{"formula": "TiNb2Cr", "sg": "P4/mmm", "xc": "r²SCAN", "electronic density of states near the Fermi level (within about 0.2 eV) [states/eV per atom]": 1.379, "⟨v_F⟩ [10⁵ m/s]": 3.531}
{"formula": "MgSbS", "sg": "Pmn21", "xc": "GGA-PBEsol", "remark": "without LO-TO splitting", "highest phonon wavenumber at q = 0 (without LO–TO splitting) [cm-1]": 313}